Al10As8BiP (space group P-4) by r2SCAN+rVV10 (remark: doubtful: it includes the strain energy of another functional's geometry) → energy of mixing ΔE_mix (reference states: Al5As4Bi and Al5As4P, both in space group I-4) 8.865 meV per atom